[DFT-LDA] ordered Sc0.5Al0.5N (P-6m2, hexagonal): lattice parameter a = 3.489 Å, cell length c = 4.297 Å
[r2SCAN meta-GGA] In2GaAlN4 (I-4, tetragonal), Si at the Ga position, site fraction 1/4: lattice parameter a = 4.746 Å, cell length c = 9.196 Å, mean distance between the dopant and its 4 nearest neighbours = 1.781 Å, relative variation of the volume per atom = -0.785 %
[DFT (PBE)] β-Ge3N4 (P63/m, hexagonal), Al at the Ge position, site fraction 1/12: lattice parameter a = 8.148 Å, cell length c = 3.102 Å, mean distance between the dopant and its 4 nearest neighbours = 1.862 Å, relative variation of the volume per atom = 0.305 %
[DFT (PBEsol)] Sr4CaCl10 (Immm): lattice parameter a = 4.857 Å, b-axis lattice constant = 6.862 Å, cell length c = 24.20 Å
[r2SCAN meta-GGA] ordered Sn0.5Ge0.3Si0.2 (Cm, monoclinic), Al at the Sn position (next to 4 Sn), site fraction 1/15: lattice parameter a = 7.370 Å, b-axis lattice constant = 4.256 Å, cell length c = 17.88 Å, mean distance between the dopant and its 4 nearest neighbours = 2.629 Å, relative variation of the volume per atom = -1.503 %
[DFT (PBEsol)] PtAu4 (R-3m, rhombohedral), Zn at the Pt position, site fraction 1/7: lattice parameter a = 2.850 Å, cell length c = 35.22 Å, mean distance between the dopant and its 12 nearest neighbours = 2.820 Å, relative variation of the volume per atom = -0.089 %
[DFT (PBEsol)] In5N2As3 (Cm, monoclinic), Fe at the In position (site 2 of 5), site fraction 1/15: lattice parameter a = 6.788 Å, b-axis lattice constant = 3.919 Å, cell length c = 16.80 Å, mean distance between the dopant and its 4 nearest neighbours = 2.153 Å, relative variation of the volume per atom = -2.146 %
[DFT-LDA] Al2NP (P3m1, trigonal): lattice parameter a = 3.438 Å, cell length c = 5.739 Å